Simulation summary

Q: What does PBEsol give for ZnKP (P6$_3$/mmc, no. 194) (remark: without LO-TO splitting)?
A: The maximum zone-center phonon frequency (no LO-TO splitting) is 330 cm-1.

Q: What does PBEsol give for UNBr (P4/nmm, no. 129) (remark: doubtful)?
A: The theoretical electronic band gap is 0.00 eV.

Q: What does LDA (VWN) give for CdSrSSe (R3m, no. 160)?
A: The hole eff. mass (directional harmonic avg.) is 0.516 m_e.

Task: estimate the HSE06 result for InSc$_2$P (C2/m, no. 12).
Answer: electronic density of states near the Fermi level (within about 0.4 eV) 0.399 states/eV per atom and highest Gamma-point phonon wavenumber of the calculated cell 362.4 cm-1